Calculated properties

Formula  Space group  System  Functional  Remark  Surface energy [J/m2]
CsCl-type CsH  Pm-3m  (110) surface, 13.1 Å film  PBEsol  -  0.19
Co2NiCu(11-20) surface  R3m, No. 160  4.9 Å thick  EAM (force field)  -  2.07
AlSnS2  R-3m  (11-20) surface, 3.5 Å film  PBEsol  -  0.34
CdHg2Se3(010) surface  Cc, No. 9  13.0 Å thick  r²SCAN+SOC  doubtful: it includes the strain energy of another functional's geometry  0.26
Tl2ZnSiTe4(100) surface  I-42m, No. 121  16.7 Å thick  PET-OMat-S (machine-learned potential)  -  0.11
LaHS2  P21/m  (110) surface, 10.1 Å film  HSEsol  doubtful: it includes the strain energy of another functional's geometry  0.83
Sc2RuAl3  P63/mmc  (10-10) surface, 9.1 Å film  MACE-MPA-0 (machine-learned potential)  -  1.40
ordered Mg0.2Cd0.4Hg0.4Se(100) surface  I-4m2, No. 119  4.3 Å thick  MACE-MPA-0 (machine-learned potential)  -  0.18